Computed values

Q: What does LAK on r²SCAN geometries give for an O atom (bonded to 2 Ga and 1 Zn at 1.81 to 2.09 Å) in amorphous ternary oxide containing gallium and zinc in a mole ratio of 2 to 1 (defect-free, melt-quenched sample 3) (remark: such values missed their lab check; a learned potential made the glass)?
A: The ¹⁷O QCC (C_Q) is 5.43 MHz.

Task: estimate the DFT-HSE06 result for interstitial hydrogen in amorphous indium tin oxide (In:Sn = 9:1) (remark: a learned potential made the glass; probably too shallow; leaves out levels buried in the valence band).
Answer: inter-site standard deviation of the occupied Kohn-Sham eigenvalue of H, charge -1 0.22 eV

Task: estimate the r²SCAN + T-matrix and Boltzmann transport result for P on O's site in monoclinic HfO2 in P21/c (threefold O site, charge -1, P relaxed off the site, no free-carrier scattering, 1e20 defects/cm³, 300 K, relaxation-time approximation) (remark: this method missed its lab check on dopants that give free carriers; the defect's scattering is probably a little low; the host's anharmonic force constants fit less well than usual).
Answer: phonon frequency at 50% cumulative lattice thermal conductivity 2.1 THz and cutoff phonon mean free path for 50% accumulation of κ_lat 35 nm

Q: What does HSE06-D3(BJ)//r²SCAN+rVV10 give for the etch step Br2(g) → Br (on a further H) + Br (on the site's own Ge and its neighbour Ge), with the surface's Ge-Ge (the named bond) and Ge-Ge and Ge-H parted, which frees HBr (the first reaction of Br2 near the Ge-Ge back bond of (*Ge)(*GeH)GeBr2; once the site has reacted with 1 HBr) on Ge(110), with one H on each top Ge atom (1.36 nm² cell) (remark: not checked against measurements)?
A: The E_ads before reaction (negative = bound) is -0.49 eV and the reaction energy from the separated reactants to the product is -0.82 eV.

Q: What does DFT-r2SCAN give for an In atom (with a share of the trapped electrons; neighbours O at 2.10, 2.15 and 2.34 Å; nearest metal In at 2.91 Å; 3.73 Å from the defect) at interstitial H (charge -1; as a hydroxyl; nearest metals Zn at 2.4 Å, In at 2.5 Å, Zn at 2.6 Å, In at 2.7 Å and Zn at 2.7 Å) in amorphous In-Zn oxide (In:Zn = 1:2) (remark: such values missed their lab check, which had only other elements; a learned potential made the glass; it may ionize in a larger cell; metals trap two of the electrons, and in HSE06 such forms are almost never as stable as charge +1)?
A: The nuclear quadrupole interaction constant C_Q(¹¹⁵In) is 310 MHz and the asymmetry η_Q of the quadrupole coupling tensor is 0.48.

Task: estimate the r²SCAN+rVV10 result for the antipolar o-phase (Pbca) of ZrO2 in which C replaces 1.56% of the host anions and charge-balancing vacancies take up 1.56% of the O sublattice (unstrained Zr32CO62 supercell).
Answer: average effective coordination number of Zr 6.7, mean Zr bond length 2.150 Å, average effective coordination number of O 3.4, mean O bond length 2.148 Å, average effective coordination number of C 3.9 and mean C bond length 2.152 Å

Task: estimate the optB88-vdW on rev-vdW-DF2 geometries result for an ordered monolayer of the sulfonic acid C4H10O3S (R-SO3H → RSO3* + ½ H2, R = butyl) on bare Ir(111) (4.49 molecules per nm², 2 per cell) (remark: not checked against measurements; a thicker slab probably binds a little more strongly).
Answer: reaction energy per molecule relative to the uncoated surface and gas-phase molecules (negative = favorable) -1.41 eV

Q: What does B3LYP-D4/C-PCM give for the second transition state in the aqueous cleavage of the Si-O bond of Si(CH3)(OH)2-OSi(OH)3 (a cluster model of a low-k organosilicate) by H3PO4 with H3O⁺ (3 further explicit waters, etchant at 1 mol/L, its parts already together, associative path; at this point: H transfer)?
A: The distance between the central Si and the leaving O is 1.864 Å and the magnitude of the imaginary frequency ν‡ is 611 cm-1.

Q: What does r²SCAN+rVV10 give for a freestanding HfO2 membrane with (100) faces and 6 cation layers, derived from the polar oIII polymorph (Pca2_1) (polarization axis c, 1×2 in-plane supercell, no surface passivation, 2 Hf replaced by In plus 1 O vacancy per 51 Å², substitution one cation layer below the outermost) (remark: not checked against measurements)?
A: The dopant-induced mean bond-vector change of cation layer 1 (layers counted from the face near the dopants) is 0.41 Å, the dopant-induced mean bond-vector change of cation layer 2 (layers counted from the face near the dopants) is 0.32 Å, the dopant-induced mean bond-vector change of cation layer 3 (layers counted from the face near the dopants) is 0.07 Å, the dopant-induced mean bond-vector change of cation layer 4 (layers counted from the face near the dopants) is 0.03 Å, the dopant-induced mean bond-vector change of cation layer 5 (layers counted from the face near the dopants) is 0.01 Å and the dopant-induced mean bond-vector change of cation layer 6 (layers counted from the face near the dopants) is 0.01 Å.

Q: What does r²SCAN with semicore states give for an O atom (bonded to 4 In at 2.09 to 2.27 Å) in amorphous In-Ga-Zn-O (In:Ga:Zn = 4:1:1) (defect-free, melt-quenched sample 7) (remark: such values missed their lab check; a learned potential made the glass)?
A: The ¹⁷O QCC (C_Q) is -1.53 MHz.

Task: estimate the ωB97M-V//r²SCAN+rVV10 result for the reaction Ga(CH3)3(g) → Ga(CH3)2* + CH3* (dissociative adsorption; Ga(CH3)2 goes to the Sb atom and CH3 to the Ga atom) at two bonded surface atoms (bare Ga and bare Sb) on clean GaSb(110) (1.58 nm² cell) (remark: r2SCAN+rVV10 missed its lab check on barriers).
Answer: barrier height referenced to the adsorbed state 0.18 eV, E_TS − E(separated reactants) -0.67 eV, barrier for the reverse reaction 0.67 eV and ΔE‡_overall, largest rise from any state to a subsequent one 0.18 eV

Q: What does HSE06 (partly with r²SCAN force constants) + T-matrix and Boltzmann transport give for a Co atom occupying an In lattice site in rhombohedral ZnInGaO4 (indium gallium zinc oxide) in R3m (single-mode relaxation time approximation, ordered lattice, neutral defects, n_def = 1e20 cm⁻³, T = 300 K) (remark: the same calculation in r2SCAN missed its lab check; the real, disordered material conducts heat much less well)?
A: The cutoff phonon mean free path for 50% accumulation of κ_lat is 160 nm.

Task: estimate the ωB97M-V/SMD//B3LYP-D4 with no outer waters result for the [Sr(HSO4)(H2O)7]⁺ cation in water (square antiprismatic, singlet, ligand bound by 1 sulfuryl O, protonated at sulfuryl O; ligand, in any protonation state: sulfate).
Answer: Wiberg bond order between Sr and the ligand's sulfuryl O 0.06, lowest Sr–OH2 Wiberg bond index 0.04 and largest Sr–O(water) Wiberg bond index 0.05

Task: estimate the PBEsol on HSE06 geometries result for a F–Y defect pair (F_O–Y_Hf) in HfZrO4 (HZO) in Pc (polar orthorhombic phase, Hf and Zr in alternate (001) planes, charge -1, spin 1/2, on the O site with 1 Hf and 2 Zr at a mean 2.11 Å, about C1 symmetry, nucleus: O with 2 Zr at 2.03 to 2.22 Å, 1 Hf at 2.11 Å and 1 Y at 3.00 Å, 2.22 Å from the atom with the most spin) (remark: this charge is never the stable one).
Answer: ¹⁷O isotropic hyperfine coupling constant -2.97 MHz, electron–nuclear dipolar coupling constant T for ¹⁷O (A∥ = A_iso + 2T) -3.52 MHz, ¹⁷O quadrupole coupling constant 1.16 MHz and local spin population from Voronoi analysis 0.052 electrons

Q: What does r²SCAN on HSE06 geometries give for a N–N defect pair (N_O–N_O) in hexagonal lanthana in P-3m1 (charge +2, spin 1, on the O site with 6 La at a mean 2.73 Å and the O site with 4 La at a mean 2.39 Å, about Cs symmetry, nucleus: La with 6 O at 2.32 to 2.83 Å and 2 N at 2.61 to 2.93 Å, 2.93 Å from the atom with the most spin)?
A: The local spin population from Voronoi analysis is 0.037 electrons.

Task: estimate the HSE06-D3(BJ)//r²SCAN+rVV10 with a ωB97M-V cluster correction result for the etch step (*C)2(*CH)CH + HF(g) + HF(g) → (*C)2(*CH)CF + HF(g) + H2(g) (HF replacing H, with a second HF as the proton's relay) on diamond(100)-(2×1), with one H on each dimer atom (1.01 nm² cell) (remark: r2SCAN+rVV10 missed its lab check on barriers; the saddle may be that of another motion).
Answer: E_act (adsorbed reactants → TS) 3.40 eV, energy of the transition state with respect to the infinitely separated reactants 2.94 eV and reverse activation barrier with respect to the adsorbed final state 2.59 eV